Computed values

Q: What does r2SCAN + spin-orbit coupling give for Rb2SiS3 (C2/m)?
A: The valence spin splitting is 0.00 meV, the valence spin splitting coefficient α is 0.00 eV Å, the conduction spin splitting is 0.00 meV and the conduction spin splitting coefficient α is 0.00 eV Å.

Task: estimate the r2SCAN + spin-orbit coupling result for Hg3O(AsO4) (P21/c).
Answer: valence spin splitting 0.00 meV, valence spin splitting coefficient α 0.00 eV Å, conduction spin splitting 0.00 meV and conduction spin splitting coefficient α 0.00 eV Å

Q: What does r2SCAN + spin-orbit coupling give for monoclinic RaPd2S4 (P21/m)?
A: The valence spin splitting is 0.00 meV, the valence spin splitting coefficient α is 0.00 eV Å, the conduction spin splitting is 0.00 meV and the conduction spin splitting coefficient α is 0.00 eV Å.

Q: What does r2SCAN + spin-orbit coupling give for orthorhombic Au4AtCl3 (Cmm2)?
A: The valence spin splitting is 27 meV, the valence spin splitting coefficient α is 0.50 eV Å, the conduction spin splitting is 25 meV and the conduction spin splitting coefficient α is 0.33 eV Å.

Task: estimate the r2SCAN + spin-orbit coupling result for Tl2CdGeS4 (I-42m).
Answer: valence spin splitting 0.00 meV, conduction spin splitting 0.00 meV and conduction spin splitting coefficient α 0.12 eV Å

Task: estimate the r2SCAN + spin-orbit coupling result for BaBi2SnS6 (R3).
Answer: valence spin splitting 7 meV, valence spin splitting coefficient α 0.26 eV Å and conduction spin splitting 610 meV

Task: estimate the r2SCAN + spin-orbit coupling result for rhombohedral BiBO3 (bismuth orthoborate) (R-3c).
Answer: valence spin splitting 0.00 meV, valence spin splitting coefficient α 0.00 eV Å, conduction spin splitting 0.00 meV and conduction spin splitting coefficient α 0.00 eV Å

Task: estimate the r2SCAN + spin-orbit coupling result for tetragonal MgPtTeO6 (P42nm).
Answer: valence spin splitting 69 meV, valence spin splitting coefficient α 0.23 eV Å, conduction spin splitting 0.00 meV and conduction spin splitting coefficient α 0.17 eV Å

Task: estimate the r2SCAN + spin-orbit coupling result for monoclinic Sn3(BF4)F5 (P21/c).
Answer: valence spin splitting 0.00 meV, valence spin splitting coefficient α 0.00 eV Å, conduction spin splitting 0.00 meV and conduction spin splitting coefficient α 0.00 eV Å

Task: estimate the r2SCAN + spin-orbit coupling result for triclinic C10H12O3N2 (P1).
Answer: valence spin splitting 0.00 meV and conduction spin splitting 0.00 meV

Q: What does r2SCAN + spin-orbit coupling give for Pa2O4Se (R-3m)?
A: The valence spin splitting is 0.00 meV, the valence spin splitting coefficient α is 0.00 eV Å, the conduction spin splitting is 0.00 meV and the conduction spin splitting coefficient α is 0.00 eV Å.

Task: estimate the r2SCAN + spin-orbit coupling result for rhombohedral MgHf(SO4)3 (R3c).
Answer: valence spin splitting 0.00 meV and conduction spin splitting 0.00 meV